Simulation summary

Q: What does B3LYP give for CsLuScCAs (No. 25) (remark: doubtful: it includes the strain energy of another functional's geometry)?
A: The energy relative to the P4mm order is -3.763 meV/atom.